Ta-V-Mo compound TaV₃Mo₈ (Cmmm); r2SCAN meta-GGA; reflectivity for light of wavelength 450 nm: 58 %; reflectivity for light of wavelength 550 nm: 59 %; reflectivity for light of wavelength 633 nm: 61 %; reflectivity for light of wavelength 650 nm: 62 %
La2Ni4InGa (P-3m1); r2SCAN meta-GGA; reflectivity for light of wavelength 450 nm: 44 %; reflectivity for light of wavelength 550 nm: 54 %; reflectivity for light of wavelength 633 nm: 57 %; reflectivity for light of wavelength 650 nm: 56 %
Sr₂PtGaN (strontium platinum gallium nitride) (P2₁/m); r2SCAN meta-GGA; reflectivity for light of wavelength 450 nm: 31 %; reflectivity for light of wavelength 550 nm: 25 %; reflectivity for light of wavelength 633 nm: 37 %; reflectivity for light of wavelength 650 nm: 38 %
Ti-V-Mn compound TiV₂Mn₃ (P4/mmm); r2SCAN meta-GGA; reflectivity for light of wavelength 450 nm: 48 %; reflectivity for light of wavelength 550 nm: 47 %; reflectivity for light of wavelength 633 nm: 49 %; reflectivity for light of wavelength 650 nm: 49 %